- BaCaZn2Sn2 (space group P-3m1), (11-20) facet, thickness t = 9.3 Å: GGA-PBEsol surface energy 0.7 J/m²